First-principles data

At the r2SCAN meta-GGA level, an In atom (bonded to 5 O; 3.56 Å from the defect) at an O vacancy holding one H (charge +1; as H on metal; the missing O was bonded to 1 In, 1 Ga and 1 Zn; nearest metals In at 2.0 Å, Zn at 2.0 Å, Ga at 3.4 Å, In at 3.6 Å and Zn at 4.1 Å) in low-density a-InGaZnO4 (ρ = 4.75 g/cm³) (remark: not checked against measurements; a learned potential made the glass; without the cell's charged background, about 0.2 eV higher per unit of positive charge; with the core hole its sign may differ) shows an initial-state In 1s core-level shift (CLS) from the mean In binding energy in the defect-free film of -0.71 eV and a change in the atom's initial-state In 1s binding energy on introducing the defect of 0.11 eV.